Computed values

## a free-standing (001) film of 6 cation layers cut from monoclinic (P21/c) HfO2, with 2 × (O replaced by 2 F) on each face per 26 Å² cell
HSE06 on r2SCAN+rVV10 geometries results
remark: not checked against measurements; the k-mesh can miss a band edge
E_vac − E_VBM averaged over both surfaces: 10.45 eV
mean of the top- and bottom-surface EAs: 4.63 eV
calculated energy gap (counting any surface states): 5.81 eV

## Pbcn Hf0.5Zr0.5O2 (010) slab in vacuum (6 cation layers), indexed with a = 4.9 Å, b = 5.7 Å, c = 5.2 Å, alternating Hf/Zr layers, coverage of 1 H2O per 26 Å² surface cell on each side
r2SCAN+rVV10 results
remark: the same calculation in HSE06 missed its lab check; it may have no barrier to the lower form; sensitive to the arrangement of H; only metastable; the k-mesh can miss a band edge
IE from the bulk valence band edge (higher-E_vac face): 7.87 eV
ionization energy from the bulk VBM at the surface with the lower vacuum level: 7.47 eV

## a free-standing (111) film of 5 cation layers cut from monoclinic (P21/c) ZrO2, with 3 NH3 taken up on each face per 49 Å² cell
one-shot HSE06 on r2SCAN+rVV10 orbitals and geometries results
remark: this method missed its lab check; sensitive to the arrangement of H; the k-mesh can miss a band edge
ionization energy (IE) from the bulk VBM to the mean vacuum level of the two faces: 5.25 eV